Simulation summary

When BaBiF6 (#132) is calculated with r2SCAN shifted to the HSE06 gap, the calculated onset above band gap is 0.00 eV, the onset of direct absorption at 10 per μm is 1.56 eV, the direct absorption at 589 nm is 0.00 per μm and the efficiency of an ideal solar cell 0.5 μm thick by direct absorption is 7.9 %.
We ran r2SCAN+rVV10 shifted to the HSE06 gap on Nb2Br8Cl (P-1) and found that its calculated onset above band gap is 0.04 eV, its onset of direct absorption at 10 per μm is 0.72 eV, its direct absorption at 589 nm is 0.034 per μm and its efficiency of an ideal solar cell 0.5 μm thick by direct absorption is 16.0 %.
We ran r2SCAN+rVV10 shifted to the HSE06 gap on C9H3BCl4F2N2 (#2) and found that its calculated onset above band gap is 0.09 eV and its direct absorption at 589 nm is 1.7 per μm.
We ran r2SCAN+U+rVV10 shifted to the HSE06 gap on Tl2NiI2Cl2 (#69) and found that its calculated onset above band gap is 0.42 eV, its direct absorption at 589 nm is 1.1 per μm and its efficiency of an ideal solar cell 0.5 μm thick by direct absorption is 17.3 %.
We ran r2SCAN+U shifted to the HSE06 gap on LiMn2F7 (#15) and found that its calculated onset above band gap is 0.12 eV and its efficiency of an ideal solar cell 0.5 μm thick by direct absorption is 1.5 %.
We ran r2SCAN+rVV10 shifted to the HSE06 gap on Na2CeNdSe4 (#10) (remark: 4f levels left out) and found that its calculated onset above band gap is 0.17 eV, its onset of direct absorption at 10 per μm is 4.80 eV, its direct absorption at 589 nm is 0.00 per μm and its efficiency of an ideal solar cell 0.5 μm thick by direct absorption is 5.0 %.
We ran r2SCAN+rVV10 shifted to the HSE06 gap on K4LaNp3S8 (#166) and found that its calculated onset above band gap is 0.07 eV, its onset of direct absorption at 10 per μm is 2.27 eV, its direct absorption at 589 nm is 6.6 per μm and its efficiency of an ideal solar cell 0.5 μm thick by direct absorption is 25.9 %.
We ran r2SCAN+rVV10 shifted to the HSE06 gap on C16H14N2O10 (#2) and found that its calculated onset above band gap is 0.19 eV.
We ran r2SCAN+rVV10 shifted to the HSE06 gap on C17H12N2O (P-1) and found that its calculated onset above band gap is 0.12 eV.
When K6Co3Cl14 (#1) is calculated with r2SCAN+U+rVV10 shifted to the HSE06 gap, the calculated onset above band gap is 0.44 eV, the onset of direct absorption at 10 per μm is 2.75 eV, the direct absorption at 589 nm is 2.6 per μm and the efficiency of an ideal solar cell 0.5 μm thick by direct absorption is 17.5 %.
When BaCl4 (#2) is calculated with r2SCAN+rVV10 shifted to the HSE06 gap, the calculated onset above band gap is 0.15 eV.
When C15H10BrClO (#2) is calculated with r2SCAN+rVV10 shifted to the HSE06 gap, the calculated onset above band gap is 0.16 eV.